First-principles data

1. ordered In0.125Al0.875N [No. 8], Nb incorporated on the Al sublattice, ordered alloy, Wyckoff 4b, NN: 4 N, d_avg = 1.90 Å, Δμ_i = 0 vs. pure elements: r2SCAN with HSE06 band edges (remark: not checked against measurements) formation energy with Fermi level in mid gap 2.03 eV, most stable charge with Fermi level in mid gap 2 e
2. ordered ZnSe0.25S0.75 [No. 215], Na incorporated on the Zn sublattice, ordered alloy, elemental reference states for all atomic chemical potentials: rev-vdW-DF2 with HSE06 band edges (remark: not checked against measurements) formation energy with Fermi level in mid gap 0.49 eV, most stable charge with Fermi level in mid gap -1 e
3. rock salt lead(II) sulfide, Ag incorporated on the Pb sublattice, Δμ_i = 0 for all elements, relative to the elemental phases: rev-vdW-DF2 with HSE06 band edges (remark: not checked against measurements) formation energy with Fermi level in mid gap 1.09 eV, most stable charge with Fermi level in mid gap -1 e
4. copper(I) oxide [No. 224], Mn interstitial, Δμ_i = 0 for all elements, relative to the elemental phases: HSE06 hybrid DFT (remark: a lower state may be missing; the guest may have taken a host atom's site; a hybrid suits this metal reservoir poorly; not checked against measurements) formation energy with Fermi level in mid gap 1.35 eV, most stable charge with Fermi level in mid gap 1 e, formation energy with Fermi level at valence band top (charge +1) 0.34 eV, formation energy with Fermi level at valence band top (charge 0) 1.98 eV
5. Ga7AlAs8 [F-43m], F on As's site, an ordered alloy, on the 16e site with 1 Al + 3 Ga neighbours at a mean 2.45 Å, with the pure elements as reservoirs: rev-vdW-DF2 with HSE06 band edges (remark: not checked against measurements) formation energy with Fermi level in mid gap -1.71 eV, most stable charge with Fermi level in mid gap 0.00 e
6. tetragonal magnesium fluoride, Au incorporated on the Mg sublattice, Δμ_i = 0 for all elements, relative to the elemental phases: HSE06 hybrid DFT (remark: not checked against measurements) formation energy with Fermi level in mid gap 9.70 eV, most stable charge with Fermi level in mid gap 0.00 e, formation energy with Fermi level at valence band top (charge +2) 5.76 eV, formation energy with Fermi level at valence band top (charge +1) 6.72 eV, formation energy with Fermi level at valence band top (charge 0) 9.70 eV, formation energy with Fermi level at valence band top (charge -1) 15.07 eV
7. ZrSiO4 [I41/amd], Sn on Si's site, with the pure elements as reservoirs: rev-vdW-DF2 with HSE06 band edges (remark: not converged with the cell's size; not checked against measurements) formation energy with Fermi level in mid gap 6.15 eV, most stable charge with Fermi level in mid gap 0.00 e
8. ordered Hf0.5Zr0.5O2 [No. 65], K incorporated on the Hf sublattice, Δμ_i = 0 for all elements, relative to the elemental phases: rev-vdW-DF2 with HSE06 band edges (remark: not checked against measurements) formation energy with Fermi level in mid gap 7.96 eV, most stable charge with Fermi level in mid gap -3 e